Relaxed structures from a DFT study of MoH2Cp2 adsorbed on Mo(110) precovered with 11.4 H per nm²

They can include metastable forms and reference structures, such as a clean host or a free molecule. Learned potentials proposed many of the starting structures, and made any amorphous part.

A slab (C10H32Mo101), relaxed in rev-vdW-DF2 with the first 50 atoms held:
143
Lattice="13.6343 0 0 -4.5448 12.8545 0 0 0 25" pbc="T T F"
Mo 0 0 6
Mo 2.727 0 6
Mo 5.454 0 6
Mo 8.181 0 6
Mo 10.907 0 6
Mo -0.909 2.571 6
Mo 1.818 2.571 6
Mo 4.545 2.571 6
Mo 7.272 2.571 6
Mo 9.998 2.571 6
Mo -1.818 5.142 6
Mo 0.909 5.142 6
Mo 3.636 5.142 6
Mo 6.363 5.142 6
Mo 9.089 5.142 6
Mo -2.727 7.713 6
Mo 0 7.713 6
Mo 2.727 7.713 6
Mo 5.454 7.713 6
Mo 8.181 7.713 6
Mo -3.636 10.284 6
Mo -0.909 10.284 6
Mo 1.818 10.284 6
Mo 4.545 10.284 6
Mo 7.272 10.284 6
Mo 0.909 1.286 8.226
Mo 3.636 1.286 8.226
Mo 6.363 1.286 8.226
Mo 9.089 1.286 8.226
Mo 11.816 1.286 8.226
Mo 0 3.856 8.226
Mo 2.727 3.856 8.226
Mo 5.454 3.856 8.226
Mo 8.181 3.856 8.226
Mo 10.907 3.856 8.226
Mo -0.909 6.427 8.226
Mo 1.818 6.427 8.226
Mo 4.545 6.427 8.226
Mo 7.272 6.427 8.226
Mo 9.999 6.427 8.226
Mo -1.818 8.998 8.226
Mo 0.909 8.998 8.226
Mo 3.636 8.998 8.226
Mo 6.363 8.998 8.226
Mo 9.089 8.998 8.226
Mo -2.727 11.569 8.226
Mo 0 11.569 8.226
Mo 2.727 11.569 8.226
Mo 5.454 11.569 8.226
Mo 8.181 11.569 8.226
Mo 0.018 0.016 10.426
Mo 1.816 2.576 10.45
Mo 4.563 2.565 10.43
Mo 10.022 2.58 10.437
Mo 3.629 5.139 10.449
Mo 6.37 5.141 10.449
Mo 9.096 5.138 10.437
Mo 0.003 7.698 10.437
Mo 5.435 7.7 10.411
Mo 1.814 10.264 10.438
Mo 7.269 10.293 10.437
Mo 10.912 0.005 10.459
Mo 7.303 2.548 10.461
Mo -0.902 2.574 10.468
Mo 0.906 5.143 10.451
Mo -1.822 5.151 10.454
Mo 2.725 7.705 10.466
Mo 8.172 7.721 10.477
Mo 10.885 7.727 10.477
Mo -0.911 10.275 10.452
Mo 4.536 10.281 10.459
Mo 9.978 10.296 10.456
Mo 0.943 12.838 10.457
Mo 3.672 12.829 10.496
Mo -1.814 12.851 10.456
Mo 3.695 1.268 12.61
Mo 11.853 1.328 12.583
Mo 5.506 3.791 12.628
Mo 8.233 3.835 12.619
Mo 2.763 3.857 12.631
Mo 4.552 6.335 12.644
Mo -0.913 6.428 12.633
Mo 7.246 6.384 12.577
Mo 3.597 8.944 12.58
Mo -1.815 8.985 12.557
Mo 0.885 8.959 12.65
Mo 6.371 9.014 12.587
Mo -2.657 11.587 12.641
Mo 8.175 11.581 12.591
Mo 6.472 1.228 12.652
Mo 1.036 1.325 12.673
Mo 9.159 1.306 12.715
Mo 0.036 3.837 12.657
Mo 10.952 3.882 12.658
Mo 1.85 6.411 12.663
Mo 9.976 6.468 12.683
Mo -0.01 11.512 12.652
Mo 2.716 11.499 12.721
Mo 9.008 8.982 12.77
Mo 5.487 11.546 12.759
H 4.987 0.321 13.649
H 5.863 7.43 13.555
H -3.106 9.947 13.611
H -4.097 12.575 13.58
H 4.081 2.918 13.693
H 6.796 2.968 13.724
H 5.748 5.352 13.741
H 0.384 5.521 13.716
H 8.548 5.496 13.689
H -0.565 8.095 13.727
H 1.273 2.991 13.793
H 9.51 3.028 13.752
H 12.218 2.957 13.76
H 3.096 5.515 13.783
H 11.283 5.54 13.75
H 2.156 8.068 13.77
H 1.206 10.59 13.769
H 2.347 0.936 13.928
H 9.672 7.755 14.034
H -1.335 11.415 13.983
H 3.371 10.972 14.444
H 9.85 0.877 14.45
C 7.296 9.393 14.7
C 5.88 9.84 14.695
C 8.132 10.616 14.723
C 7.231 11.777 14.728
C 5.833 11.311 14.901
Mo 3.89 12.667 14.873
H 5.106 9.226 15.166
H 7.536 12.723 15.185
H 5.827 1.595 15.305
H 7.571 8.518 15.294
H 9.065 10.65 15.287
C 6.615 1.064 15.833
H 5.338 11.639 15.867
H 8.198 2.63 16.048
H 1.193 11.877 16.096
C 7.853 1.621 16.259
C 2.008 12.572 16.286
C 8.547 0.631 17.021
C 3.192 12.3 17.037
H 9.503 0.768 17.521
H 3.419 11.37 17.553

A slab (C10H32Mo101), relaxed in rev-vdW-DF2 with the first 50 atoms held:
143
Lattice="13.6343 0 0 -4.5448 12.8545 0 0 0 25" pbc="T T F"
Mo 0 0 6
Mo 2.727 0 6
Mo 5.454 0 6
Mo 8.181 0 6
Mo 10.907 0 6
Mo -0.909 2.571 6
Mo 1.818 2.571 6
Mo 4.545 2.571 6
Mo 7.272 2.571 6
Mo 9.998 2.571 6
Mo -1.818 5.142 6
Mo 0.909 5.142 6
Mo 3.636 5.142 6
Mo 6.363 5.142 6
Mo 9.089 5.142 6
Mo -2.727 7.713 6
Mo 0 7.713 6
Mo 2.727 7.713 6
Mo 5.454 7.713 6
Mo 8.181 7.713 6
Mo -3.636 10.284 6
Mo -0.909 10.284 6
Mo 1.818 10.284 6
Mo 4.545 10.284 6
Mo 7.272 10.284 6
Mo 0.909 1.286 8.226
Mo 3.636 1.286 8.226
Mo 6.363 1.286 8.226
Mo 9.089 1.286 8.226
Mo 11.816 1.286 8.226
Mo 0 3.856 8.226
Mo 2.727 3.856 8.226
Mo 5.454 3.856 8.226
Mo 8.181 3.856 8.226
Mo 10.907 3.856 8.226
Mo -0.909 6.427 8.226
Mo 1.818 6.427 8.226
Mo 4.545 6.427 8.226
Mo 7.272 6.427 8.226
Mo 9.999 6.427 8.226
Mo -1.818 8.998 8.226
Mo 0.909 8.998 8.226
Mo 3.636 8.998 8.226
Mo 6.363 8.998 8.226
Mo 9.089 8.998 8.226
Mo -2.727 11.569 8.226
Mo 0 11.569 8.226
Mo 2.727 11.569 8.226
Mo 5.454 11.569 8.226
Mo 8.181 11.569 8.226
Mo 2.745 0.005 10.428
Mo -0.879 2.583 10.429
Mo -1.81 5.143 10.448
Mo 0.919 5.144 10.448
Mo 3.645 5.138 10.449
Mo 6.371 5.127 10.443
Mo 9.096 5.129 10.441
Mo 2.728 7.705 10.444
Mo 8.184 7.696 10.436
Mo 1.82 10.277 10.449
Mo 4.539 10.258 10.42
Mo 0.928 12.852 10.432
Mo 7.302 2.55 10.466
Mo 1.833 2.568 10.46
Mo 4.556 2.568 10.45
Mo 10.02 2.555 10.458
Mo 0 7.713 10.45
Mo 5.462 7.703 10.459
Mo 10.895 7.723 10.472
Mo -0.924 10.286 10.461
Mo 7.276 10.268 10.462
Mo 9.969 10.297 10.5
Mo -4.525 12.849 10.466
Mo 3.656 12.842 10.459
Mo 6.386 12.839 10.451
Mo 6.429 1.239 12.64
Mo 1.008 1.283 12.609
Mo 3.703 1.293 12.6
Mo 11.854 1.253 12.607
Mo 5.514 3.83 12.639
Mo 8.255 3.813 12.639
Mo 10.979 3.847 12.607
Mo 0.071 3.865 12.636
Mo 7.299 6.343 12.631
Mo -0.876 6.421 12.64
Mo 1.856 6.408 12.632
Mo 10.031 6.392 12.634
Mo 3.655 8.932 12.631
Mo 6.374 8.909 12.585
Mo 0.927 8.984 12.636
Mo 2.76 11.515 12.606
Mo 5.497 11.55 12.6
Mo 0.048 11.592 12.622
Mo 9.194 1.221 12.739
Mo 2.786 3.827 12.654
Mo 4.577 6.383 12.652
Mo -1.826 9.027 12.655
Mo 9.083 8.965 12.727
Mo -2.663 11.636 12.667
Mo 8.189 11.545 12.767
H 12.302 2.942 13.646
H 4.058 10.562 13.639
H 4.947 0.393 13.738
H 4.074 2.932 13.736
H 6.81 2.901 13.709
H 9.519 2.984 13.75
H 0.4 5.529 13.742
H 3.122 5.502 13.742
H 8.574 5.473 13.741
H 11.31 5.504 13.729
H 7.604 7.947 13.687
H 10.386 7.955 13.696
H -0.525 8.082 13.699
H 2.193 8.078 13.738
H -1.306 10.731 13.662
H 1.296 10.652 13.722
H 7.639 0.332 13.751
H 1.322 2.952 13.76
H 5.851 5.484 13.755
H 4.915 8.059 13.753
H -3.282 12.347 14.348
H 8.645 9.433 14.558
C 12.363 0.453 14.738
C 10.946 0.85 14.732
C 6.528 11.327 14.7
C 5.593 12.467 14.726
Mo -3.72 10.628 14.923
C 7.909 11.837 14.891
H 6.253 10.367 15.147
H 13.125 1.086 15.201
H 10.625 1.73 15.292
H 4.669 12.399 15.302
H -1.079 8.986 15.508
H 8.393 11.464 15.854
C -1.874 9.524 16.016
H -1.082 11.616 16.084
C -1.871 10.91 16.332
H 10.229 7.929 16.355
C -3.095 8.964 16.478
C -3.078 11.21 17.041
C 9.799 9.991 17.136
H -3.341 12.17 17.479
H 8.845 9.861 17.641
